## monoclinic hafnium(IV) oxide, defect pair of an Al-for-Hf substitution and Cu in an interstitial position (Al_Hf–Cu_i), in its lowest form at each charge
DD-r2SCAN results
remark: the supercell may bias an open shell's anisotropy; not checked against measurements
lowest eigenvalue of the elastic dipole tensor in charge state +1, with the Fermi level at the VBM (positive for lattice expansion): -8.1 eV
elastic dipole tensor, middle principal component, q = +1, EF at VBM, positive if the defect expands the lattice: 2.7 eV
largest principal value of the elastic dipole tensor in charge state +1 with the Fermi level at the VBM (positive for lattice expansion): 4.1 eV

## alpha-Al2O3 (space group R-3c), Zr on Al's site next to Zr on Al's site, in its lowest form at each charge
HSE06 results
remark: the supercell may bias an open shell's anisotropy; not checked against measurements
lowest eigenvalue of the elastic dipole tensor in charge state -1, with the Fermi level at the VBM (positive for lattice expansion): 31.3 eV
elastic dipole tensor, middle principal component, q = -1, EF at VBM, positive if the defect expands the lattice: 42.5 eV
largest principal value of the elastic dipole tensor in charge state -1 with the Fermi level at the VBM (positive for lattice expansion): 53.6 eV